First-principles data

compound, space group, theory, result
AsITe, P3m1, rev-vdW-DF2, hole effective mass (harmonic mean over directions) 0.428 m_0; Hill-averaged shear modulus GH 16.04 GPa; Young's modulus (Voigt–Reuss–Hill average) 39.86 GPa; C11 66.62 GPa; C12 17.54 GPa
GaMo, Pnma, r2SCAN-L, ΔEf 0.14 eV per atom